Formula	Case	Functional	Remark	Result
As vacancy near the interface of Al₂O₃ on As-terminated In₀.₅Ga₀.₅As(001)	3.8 Å deep in In₀.₅Ga₀.₅As, measured from interface 1 (upper As-terminated (001) face of In₀.₅Ga₀.₅As against Al₂O₃), 2 Ga + 2 In neighbours	DFT-HSE06	one site in one model	net spin magnetic moment in charge state +1 0.00 μB; nearest In–In spacing across the vacancy for q = +1 3.34 Å
vacancy on a W site near the interface of amorphous HfO₂ on monolayer WSe₂	3.2 Å from interface 2 on the monolayer WSe₂ side, 6-fold Se-coordinated site	HSE06+D3(BJ)	one site in one model; the carrier is trapped on other atoms nearby	net spin magnetic moment in charge state -4 2 μB; nearest Se–Se spacing across the vacancy for q = -4 3.16 Å; Hirshfeld spin on the main spin-bearing atom, W, q = -4 0.42 μB
Si monovacancy near the interface between HfSiO₄ and Si(001)	4-fold Si-coordinated site in Si, 1.8 Å away from interface 1, where the upper Si(001) face meets HfSiO₄	DFT-HSE06	one site in one model; the defect moves or rebonds away from this site	net spin magnetic moment in charge state +1 1 μB; nearest Si–Si spacing across the vacancy for q = +1 3.15 Å; Hirshfeld spin on the main spin-bearing atom, Si, q = +1 0.53 μB
one H2 molecule on free-standing monolayer 1H-MoSe2 with one Se vacancy in the upper face	dissociated and chemisorbed	HSE06-D3(BJ) on r2SCAN+rVV10 geometries	one such state, which may not be the lowest	total magnetization 2 μB; largest antiparallel local magnetic moment (magnitude, within the PAW sphere) 0.14 μB; magnitude of the largest atomic moment in its PAW sphere 0.84 μB; calculated E_gap(Γ) for a sheet supercell of 80 atoms 1.37 eV
nitrogen vacancy near the interface of (0001)-oriented Al₀.₂₅Ga₀.₇₅N with Al₂O₃	depth 6.1 Å in Al₀.₂₅Ga₀.₇₅N, interface 2 = N-polar (0001̄) Al₀.₂₅Ga₀.₇₅N meeting Al₂O₃, 4 Ga nearest neighbours	DFT-HSE06	one site in one model	net spin magnetic moment in charge state +2 1 μB; nearest Ga–Ga spacing across the vacancy for q = +2 3.48 Å; Hirshfeld spin on the main spin-bearing atom, Ga, q = +2 0.18 μB
As vacancy near the HfO₂/Ga-terminated GaAs(001) interface	site 1.8 Å inside GaAs from interface 1, where the upper (001) face of GaAs, terminated by cations, meets HfO₂, with 4 Ga nearest neighbours	DFT-HSE06	one site in one model	net spin magnetic moment in charge state +1 0.00 μB; nearest Ga–Ga spacing across the vacancy for q = +1 2.76 Å
C on Si's site near the interface of nitrided SiO2 on 4H-SiC(11-20)	3.7 Å into the 4H-SiC from interface 1, at a site bonded to 4 C	DFT-HSE06	one site in one model	net spin magnetic moment in charge state +1 1 μB; nearest-neighbour distance of the C atom (C–C), q = +1 1.513 Å; IAO partial charge on C (charge state +1) 0.18 e; Hirshfeld spin on the main spin-bearing atom, C, q = +1 0.57 μB
As atom on the Si site of a Si dangling bond backed by three N, near the interface of Si₃N₄ on the polar faces of Al₀.₂₅Ga₀.₇₅N	1.0 Å deep in a-Si₃N₄ on N-face Al₀.₂₅Ga₀.₇₅N (0001̄), interface 2	DFT-HSE06	one site in one model	net spin magnetic moment in charge state 0 0.00 μB; shortest bond distance from the As atom, to a neighbouring N, charge state 0 1.895 Å; IAO partial charge on As (charge state 0) 1.01 e
N_O near the a-SiO₂/a-InGaZnO₄ interface	at a depth of 6.5 Å in amorphous InGaZnO₄ from interface 1, with 1 Ga, 1 In and 1 Zn nearest neighbors	DFT-HSE06	one site in one model	net spin magnetic moment in charge state -1 0.00 μB; shortest bond distance from the N atom, to a neighbouring Ga, charge state -1 1.883 Å; IAO partial charge on N (charge state -1) -1.09 e
a Si vacancy near the interface of SiO2 on relaxed Si0.5Ge0.5(001)	8.9 Å into the Si0.5Ge0.5 from interface 2, at a site bonded to 2 Ge + 2 Si	DFT-HSE06	one site in one model	net spin magnetic moment in charge state 0 2 μB; nearest Ge–Ge spacing across the vacancy for q = 0 3.07 Å; Hirshfeld spin on the main spin-bearing atom, Si, q = 0 0.47 μB
one B atom on suspended h-BN monolayer with a four-atom hole around a removed N and its three neighbours, 6 rim dangling bonds each capped by one H	position: landing site	HSE06-D3(BJ) on r2SCAN+rVV10 geometries	bonds of the sheet break open	total magnetization 1 μB; calculated E_gap(Γ) for a sheet supercell of 74 atoms 2.73 eV
interstitial hydrogen near the interface between amorphous La₂O₃ and the underlying amorphous SiO₂	amorphous La₂O₃ layer, 5.3 Å away from interface 2, bonded to 1 oxygen when the charge is +1 and to 3 lanthanum when it is -1	DFT-HSE06	one site in one model	net spin magnetic moment in charge state +1 0.00 μB; shortest bond distance from the H atom, to a neighbouring O, charge state +1 0.977 Å; IAO partial charge on H (charge state +1) 0.36 e
an O vacancy with added OH near the interface of SiO2 on Si(001) (model 2)	0.8 Å into the Si from interface 1	DFT-HSE06	one site in one model	net spin magnetic moment in charge state 0 1 μB; Hirshfeld spin on the main spin-bearing atom, Si, q = 0 0.20 μB
an Al vacancy near the interface of SiO2 on the polar faces of Al0.25Ga0.75N	3.9 Å into the Al0.25Ga0.75N from interface 2, the N face, (000-1), of Al0.25Ga0.75N against SiO2, at a site bonded to 4 N	DFT-HSE06	one site in one model	net spin magnetic moment in charge state -1 2 μB; nearest N–N spacing across the vacancy for q = -1 3.55 Å; Hirshfeld spin on the main spin-bearing atom, N, q = -1 0.76 μB
one excess Co atom in amorphous Si-rich silicon nitride (SiN) hydrogenated to 13 at.% H	charge +1 e, most stable site in each amorphous cell, cell-averaged	DFT-r2SCAN	the glass is a bond-switching model	total magnetisation 1 μB
V_P near the interface of a HfO₂ layer on the In-terminated InP(001) surface	site 8.0 Å inside InP from interface 1, where the upper (001) face of InP, terminated by cations, meets HfO₂, with 4 In nearest neighbours	DFT-HSE06	one site in one model	net spin magnetic moment in charge state +2 1 μB; nearest In–In spacing across the vacancy for q = +2 4.35 Å; Hirshfeld spin on the main spin-bearing atom, In, q = +2 0.33 μB
an O vacancy with 2 N in place of 2 O beside it near the interface of monoclinic HfO2(001) on amorphous SiO2	0.2 Å into the monoclinic HfO2 from interface 1	DFT-HSE06	one site in one model; involves a charge at which two N have bonded as N2 or its anion; the defect moves or rebonds away from this site	net spin magnetic moment in charge state +4 0.00 μB
amorphous HfAl₂O₅ with one added Mo atom	charge +4 e, most stable site in each amorphous cell, cell-averaged	DFT-r2SCAN	a learned potential made the glass	total magnetisation 1 μB
an O vacancy with added H near the interface of amorphous Al2O3 on amorphous SiO2	1.2 Å into the amorphous Al2O3 from interface 2	DFT-HSE06	one site in one model	net spin magnetic moment in charge state +1 0.00 μB; shortest bond distance from the H atom, to a neighbouring Si, charge state +1 1.463 Å; IAO partial charge on H (charge state +1) -0.18 e
V_O + F near the Si₄O₅N₂/Si(001) interface	at a depth of 4.7 Å in amorphous Si₄O₅N₂ from interface 1	DFT-HSE06	one site in one model	net spin magnetic moment in charge state +1 0.00 μB; shortest bond distance from the F atom, to a neighbouring Si, charge state +1 1.591 Å; IAO partial charge on F (charge state +1) -0.55 e
Ga vacancy near the interface of coherently strained In₀.₅Ga₀.₅As on InP(001)	2.3 Å inside the In₀.₅Ga₀.₅As layer from interface no. 1, 4-fold As coordination	DFT-HSE06	one site in one model	net spin magnetic moment in charge state -3 0.00 μB; nearest As–As spacing across the vacancy for q = -3 3.37 Å
interstitial indium near the interface between amorphous HfO₂ and the underlying amorphous InGaZn₄O₇	2.7 Å into the amorphous HfO2 from interface 1, bonded to 5 O at charge +3, bonded to 2 Hf + 3 O at charge +1	DFT-HSE06	one site in one model	net spin magnetic moment in charge state +3 0.00 μB; shortest bond distance from the In atom, to a neighbouring O, charge state +3 2.028 Å; IAO partial charge on In (charge state +3) 1.12 e
an N vacancy with added 2 H near the interface of Al2O3 on GaN(0001)	0.9 Å into the GaN from interface 2, the N face, (000-1), of GaN against Al2O3	DFT-HSE06	one site in one model	net spin magnetic moment in charge state -1 0.00 μB
interstitial O near the interface of amorphous Al2O3 on amorphous In3GaZn2O8	2.3 Å into the amorphous Al2O3 from interface 1, bonded to 2 O at charge +2, bonded to 1 Al + 1 In + 1 Zn at charge -2	DFT-HSE06	one site in one model; its depth differs with its charge	net spin magnetic moment in charge state -1 1 μB; shortest bond distance from the O atom, to a neighbouring Zn, charge state -1 1.992 Å; IAO partial charge on O (charge state -1) -0.58 e; Hirshfeld spin on the main spin-bearing atom, O, q = -1 0.86 μB
a Ga vacancy near the interface of Al2SiO5 on GaN(0001)	6.1 Å into the GaN from interface 1, the Ga face, (0001), of GaN against Al2SiO5, at a site bonded to 4 N	DFT-HSE06	one site in one model	net spin magnetic moment in charge state -2 1 μB; nearest N–N spacing across the vacancy for q = -2 3.43 Å; Hirshfeld spin on the main spin-bearing atom, N, q = -2 0.74 μB
complex of one oxygen vacancy and 2 hydrogen atoms near the a-La₂O₃/a-HfO₂ interface	at a depth of 0.5 Å in amorphous HfO₂ from interface 1	DFT-HSE06	one site in one model; its depth differs with its charge	net spin magnetic moment in charge state +1 1 μB; Hirshfeld spin on the main spin-bearing atom, La, q = +1 0.22 μB
interstitial H in the near-interface region of a pseudomorphic Al₀.₅Ga₀.₅N/GaN(0001) heterostructure	2.4 Å into the Al0.5Ga0.5N from interface 1, the Ga face, (0001), of GaN against Al0.5Ga0.5N, bonded to 1 N at charge +1, bonded to 1 Al + 2 Ga at charge -1	DFT-HSE06	one site in one model	net spin magnetic moment in charge state -1 0.00 μB; shortest bond distance from the H atom, to a neighbouring Al, charge state -1 1.755 Å; IAO partial charge on H (charge state -1) -0.27 e
N on O's site near the interface of amorphous Al2O3 on amorphous InGaZn4O7	6.4 Å into the amorphous InGaZn4O7 from interface 1, at a site bonded to 1 Ga + 1 In + 2 Zn	DFT-HSE06	one site in one model	net spin magnetic moment in charge state +3 2 μB; shortest bond distance from the N atom, to a neighbouring O, charge state +3 1.242 Å; IAO partial charge on N (charge state +3) -0.13 e; Hirshfeld spin on the main spin-bearing atom, N, q = +3 1.08 μB
Ga dangling bond (backed by two As and one O) with Si in place of the Ga near the interface of Al2O3 on Ga-terminated GaAs(001)	0.7 Å deep in GaAs, from interface 1 at its cation-terminated top (001) face bordering Al₂O₃	DFT-HSE06	one site in one model	net spin magnetic moment in charge state -1 1 μB; shortest bond distance from the Si atom, to a neighbouring As, charge state -1 2.407 Å; IAO partial charge on Si (charge state -1) -0.01 e; Hirshfeld spin on the main spin-bearing atom, Si, q = -1 0.54 μB
near-interface oxygen interstitial in HfO₂/SiO₂/strained Si₀.₅Ge₀.₅(001) (lattice-matched in plane to Si)	in amorphous SiO₂, 0.1 Å from interface 1, where the upper (001) face of Si₀.₅Ge₀.₅ meets SiO₂, in charge state 0 bonded to 2 Si, in charge state -2 to 2 Si	DFT-HSE06	one site in one model; the defect moves or rebonds away from this site	net spin magnetic moment in charge state 0 0.00 μB; shortest bond distance from the O atom, to a neighbouring Si, charge state 0 1.616 Å; IAO partial charge on O (charge state 0) -0.91 e
one excess Sn atom in amorphous Si-rich silicon nitride (SiN) hydrogenated to 13 at.% H	charge +1 e, most stable site in each amorphous cell, cell-averaged	DFT-r2SCAN	the glass is a bond-switching model	total magnetisation 1 μB
nitrogen on the oxygen site with added hydrogen near the interface of a-Al₂O₃ on a-InGaZnO₄	at a depth of 6.5 Å in amorphous InGaZnO₄ from interface 1	DFT-HSE06	one site in one model; the passivant doesn't stay bonded at the defect; its depth differs with its charge	net spin magnetic moment in charge state +5 1 μB; Hirshfeld spin on the main spin-bearing atom, N, q = +5 0.52 μB